First-principles data

With HSE06 on r²SCAN+rVV10 geometries, we obtain for rock salt GaN with Ca on 8.33% of the cation sites and Sn on 8.33% of the cation sites (stress-free, one quasi-random Ga40Ca4Sn4N48 cell) (remark: not checked against measurements) a valence band top measured from that of the wurtzite phase, using anion alignment of 0.03 eV and a LUMO level relative to the wurtzite phase's LUMO, aligned at the anions of 0.07 eV. Calculations on layered hexagonal (held flat) GaN with Li on 4.17% of the cation sites and P on 4.17% of the cation sites (stress-free, one quasi-random Ga44Li2P2N48 cell) with HSE06 on r²SCAN+rVV10 geometries (remark: not checked against measurements) yield a valence band top measured from that of the wurtzite phase, using anion alignment of 0.35 eV and a LUMO level relative to the wurtzite phase's LUMO, aligned at the anions of -0.14 eV. With HSE06 on r²SCAN+rVV10 geometries, we obtain for rock-salt Al0.67Sc0.33N co-doped with 2.08 at.% Mg and 2.08 at.% Si (cation basis) (stress-free, one quasi-random Al30Sc16SiMgN48 cell) (remark: not checked against measurements) a valence band top measured from that of the wurtzite phase, using anion alignment of 1.09 eV and a LUMO level relative to the wurtzite phase's LUMO, aligned at the anions of -1.00 eV. Calculations on rock-salt Al0.75Sc0.25N co-doped with 4.17 at.% Zn and 4.17 at.% Zr (cation basis) (stress-free, one quasi-random Al32Sc12Zr2Zn2N48 cell) with HSE06 on r²SCAN+rVV10 geometries (remark: not checked against measurements) yield a valence band top measured from that of the wurtzite phase, using anion alignment of 0.75 eV and a LUMO level relative to the wurtzite phase's LUMO, aligned at the anions of -0.50 eV. Calculations on rocksalt-structured Zn0.67Mg0.33O with substitutional Al (12.5% of cation sites) and charge-compensating cation vacancies (6.25% of cation sites) (stress-free, one quasi-random Zn23Mg16Al6O48 cell) with HSE06 on r²SCAN+rVV10 geometries (remark: not checked against measurements) yield a valence band top measured from that of the wurtzite phase, using anion alignment of 0.05 eV and a LUMO level relative to the wurtzite phase's LUMO, aligned at the anions of 0.76 eV. With HSE06 on r²SCAN+rVV10 geometries, we obtain for Mg-Zr codoped zincblende Al0.75Sc0.25N with 8.33% and 8.33% of the cations replaced, respectively (stress-free, one quasi-random Al28Sc12Zr4Mg4N48 cell) (remark: not checked against measurements) a valence band top measured from that of the wurtzite phase, using anion alignment of -0.04 eV and a LUMO level relative to the wurtzite phase's LUMO, aligned at the anions of -0.20 eV. Calculations on zinc blende AlN with In on 12.5% of the cation sites and Gd on 12.5% of the cation sites (stress-free, one quasi-random Al36In6Gd6N48 cell) with HSE06 on r²SCAN+rVV10 geometries (remark: not checked against measurements; 4f levels left out) yield a valence band top measured from that of the wurtzite phase, using anion alignment of -0.03 eV and a LUMO level relative to the wurtzite phase's LUMO, aligned at the anions of -0.15 eV. Calculations on Mg-Zr codoped zincblende AlN with 25% and 25% of the cations replaced, respectively (stress-free, one quasi-random Al24Mg12Zr12N48 cell) with HSE06 on r²SCAN+rVV10 geometries (remark: not checked against measurements) yield a valence band top measured from that of the wurtzite phase, using anion alignment of 0.35 eV and a LUMO level relative to the wurtzite phase's LUMO, aligned at the anions of -0.83 eV. With HSE06 on r²SCAN+rVV10 geometries, we obtain for cubic zinc-blende ZnO with Zr substituted on 2.08% of the cation sites and 2.08% of the cation sites left vacant for charge compensation (stress-free, one quasi-random Zn46ZrO48 cell) (remark: not checked against measurements) a valence band top measured from that of the wurtzite phase, using anion alignment of -0.09 eV and a LUMO level relative to the wurtzite phase's LUMO, aligned at the anions of -0.11 eV. Calculations on zinc blende Al0.67Sc0.33N with Ca on 8.33% of the cation sites and Si on 8.33% of the cation sites (stress-free, one quasi-random Al24Sc16Si4Ca4N48 cell) with HSE06 on r²SCAN+rVV10 geometries (remark: not checked against measurements) yield a valence band top measured from that of the wurtzite phase, using anion alignment of -0.13 eV and a LUMO level relative to the wurtzite phase's LUMO, aligned at the anions of -0.33 eV. Calculations on sphalerite-type ZnO with Mn occupying 8.33% of the cation sublattice (stress-free, one quasi-random Zn44Mn4O48 cell) with HSE06 on r²SCAN+rVV10 geometries (remark: not checked against measurements) yield a valence band top measured from that of the wurtzite phase, using anion alignment of 0.15 eV and a LUMO level relative to the wurtzite phase's LUMO, aligned at the anions of -0.11 eV. With HSE06 on r²SCAN+rVV10 geometries, we obtain for rocksalt-structured ZnO with substitutional Al (12.5% of cation sites) and charge-compensating cation vacancies (6.25% of cation sites) (stress-free, one quasi-random Zn39Al6O48 cell) (remark: not checked against measurements) a valence band top measured from that of the wurtzite phase, using anion alignment of -0.21 eV and a LUMO level relative to the wurtzite phase's LUMO, aligned at the anions of 0.36 eV. With HSE06 on r²SCAN+rVV10 geometries, we obtain for P-doped layered hexagonal Al0.75Sc0.25N, held flat, with P on 4.17% of anion sites (stress-free, one quasi-random Al36Sc12P2N46 cell) (remark: not checked against measurements) a valence band top measured from that of the wurtzite phase, using anion alignment of 1.16 eV and a LUMO level relative to the wurtzite phase's LUMO, aligned at the anions of -0.20 eV. Calculations on rock-salt GaN co-doped with 8.33 at.% Mg and 8.33 at.% Ge (cation basis) (stress-free, one quasi-random Ga40Mg4Ge4N48 cell) with HSE06 on r²SCAN+rVV10 geometries (remark: not checked against measurements) yield a valence band top measured from that of the wurtzite phase, using anion alignment of -0.04 eV and a LUMO level relative to the wurtzite phase's LUMO, aligned at the anions of -0.87 eV.